[r2SCAN+rVV10] PbLu2Se4 (I-4m2): V/N = 28 Å3/atom